Calculated properties

Q: What does r²SCAN give for Fe2Ga3Al5 [Pmmn, No. 59]?
A: The ΔHf is -0.10 eV atom⁻¹.